Calculated properties

crystal & space group & case & functional & result \\
\hline
LaPtO & Cmcm, No. 63 & gap: HSE06 & Meep, on r²SCAN & mask-induced best-focus difference between two pitches 6.0 nm; image contrast of the mask's dense lines 98.6 % \\
In₈SnO₈ & Fm3̄m, No. 225 & (111) facet & r²SCAN & electron work function 4.07 eV \\
PaAu₂Sn & Fm3̄m, No. 225 & - & GGA-PBEsol & density ρ 14.62 g/cc; E_hull (compound itself excluded from the hull) 0 meV atom⁻¹; D(EF) 1.22 per eV per atom \\
Ba₂HfTe₄ & Pbam, No. 55 & - & r²SCAN+rVV10 & G-modulus 19 GPa; E 47 GPa \\
GaBF4 & I-42m & - & HSE & smallest vertical energy difference, up to 5 eV, between the electron band and the next band near the conduction band edge in HSE06 1.24 eV \\
Ca2Pd2Zn & Immm & - & r²SCAN & E_form -0.70 eV atom⁻¹ \\
cubic pyrochlore lead pyrotantalate & - & - & HSE & magnetization M 0.00 μB per atom \\
Tl₂Mg₃Te₄ & Ibam, No. 72 & - & r²SCAN+rVV10 & density ρ 5.50 g/cc; E_coh per atom 2.99 eV atom⁻¹ \\